Calculated properties

DFT-HSE06 run on Na2CdBr4 in Cmmm, neutral sodium vacancy (V_Na), 28-atom supercell finished: calculated E_LUMO − E_HOMO = 0.000 eV, M_tot per cell = 1 Bohr magnetons, largest atomic spin magnetic moment = 0.133 Bohr magnetons
M05-2X run on UMnO4 in Imma finished: calculated E_LUMO − E_HOMO = 4.983 eV, largest atomic spin magnetic moment = 4.524 Bohr magnetons
DFT (LDA) run on Ga3N2As in P63mc, substitutional silicon impurity at the gallium site (Si_Ga) (next to 4 N), 1 out of 24 finished: calculated E_LUMO − E_HOMO = 0.000 eV
DFT-HSE06 run on CaAsN in P21/m, neutral As vacancy, 48-atom cell (remark: doubtful: the moment doesn't fit the electron count, so bands are partly filled on this k-mesh) finished: calculated E_LUMO − E_HOMO = 0.000 eV, M_tot per cell = 1.25 Bohr magnetons, largest atomic spin magnetic moment = 0.642 Bohr magnetons
vdW-DF2 run on HgZn2SSe2 in Pm finished: calculated E_LUMO − E_HOMO = 0.024 eV
DFT-HSE06 run on ZnTiF6 in P-31c, neutral titanium vacancy (V_Ti), 48-atom supercell finished: calculated E_LUMO − E_HOMO = 3.162 eV, M_tot per cell = 4 Bohr magnetons, largest atomic spin magnetic moment = 0.874 Bohr magnetons
DFT-PBEsol run on Rb2Cd5As4 in Cmcm, neutral arsenic vacancy (V_As) (site 2 of 2), 44-atom supercell finished: calculated E_LUMO − E_HOMO = 0.000 eV
HSE12 run on tavorite-type LiCoSO4F, substitutional iron impurity at the cobalt site (Fe_Co) (site 1 of 2), 1 out of 4 finished: calculated E_LUMO − E_HOMO = 4.473 eV, M_tot per cell = 13 Bohr magnetons, largest atomic spin magnetic moment = 3.606 Bohr magnetons
DFT-r2SCAN run on Si2GeSn in R3m finished: calculated E_LUMO − E_HOMO = 0.139 eV
DFT-HSE06 run on Ba3Tm2O5Cl2 in I4/mmm, substitutional bromine impurity at the chlorine site (Br_Cl), 1 out of 4 finished: calculated E_LUMO − E_HOMO = 5.033 eV, M_tot per cell = 8 Bohr magnetons, largest atomic spin magnetic moment = 1.963 Bohr magnetons
DFT-r2SCAN run on In6PSb5 in Cm, neutral indium vacancy (V_In) (site 5 of 6), 36-atom supercell finished: calculated E_LUMO − E_HOMO = 0.000 eV
DFT-HSE06 run on Cs2IrPdO6 in P-3m1, neutral Cs vacancy, 30-atom cell (remark: not the ground state; doubtful: the run may have ended in a false, metastable or unconverged electronic or spin state) finished: calculated E_LUMO − E_HOMO = 0.000 eV
LC-ωPBE run on MnCO3 in P2/c, neutral manganese vacancy (V_Mn), 40-atom supercell (remark: not the ground state) finished: calculated E_LUMO − E_HOMO = 5.165 eV, M_tot per cell = 33 Bohr magnetons, largest atomic spin magnetic moment = 4.624 Bohr magnetons
HISS run on Al5P3AsSb in R3m, substitutional nitrogen impurity at the arsenic site (N_As), 1 out of 4 finished: calculated E_LUMO − E_HOMO = 0.045 eV
DFT-PBEsol run on In4Ga3N7 in R3m, neutral copper interstitial (Cu_i), 42-atom supercell finished: calculated E_LUMO − E_HOMO = 0.000 eV
DFT-r2SCAN run on HgZnSTe in P63mc, substitutional selenium impurity at the tellurium site (Se_Te), 1 out of 8 finished: calculated E_LUMO − E_HOMO = 0.121 eV
HISS run on Ga3AlN3P in R3m, C substituting for N, 1 in 12 finished: calculated E_LUMO − E_HOMO = 1.251 eV, M_tot per cell = 1 Bohr magnetons, largest atomic spin magnetic moment = 0.437 Bohr magnetons
DFT-HSE06 run on CoP2O7 in C2, substitutional nitrogen impurity at the oxygen site (N_O) (site 1 of 4), 1 out of 21 finished: calculated E_LUMO − E_HOMO = 1.625 eV, M_tot per cell = 4 Bohr magnetons, largest atomic spin magnetic moment = 0.991 Bohr magnetons
DFT-r2SCAN run on In6AlP6Sb in R3m, neutral P vacancy (site 3 of 6), 42-atom cell finished: calculated E_LUMO − E_HOMO = 0.000 eV
DFT-PBEsol run on ordered Ba0.5Ca0.5As in P-6m2, substitutional silicon impurity at the arsenic site (Si_As), 1 out of 16 (remark: doubtful: the moment doesn't fit the electron count, so bands are partly filled on this k-mesh) finished: calculated E_LUMO − E_HOMO = 0.000 eV
DFT-HSE06 run on Ga3AlAsSb3 in P1, neutral Sb vacancy (site 2 of 3), 32-atom cell finished: calculated E_LUMO − E_HOMO = 0.000 eV
r2SCAN+rVV10 run on Cu2ZnGeTe4 in I-4, Fe substituting for Ge, 1 in 4 finished: calculated E_LUMO − E_HOMO = 0.000 eV
DFT-PBEsol run on RuGaF6 in R-3, neutral ruthenium vacancy (V_Ru), 32-atom supercell finished: calculated E_LUMO − E_HOMO = 0.018 eV
optB86b-vdW run on ST12 Ge, substitutional niobium dopant (Nb_Ge) (site 2 of 2), 1 out of 24 finished: calculated E_LUMO − E_HOMO = 0.000 eV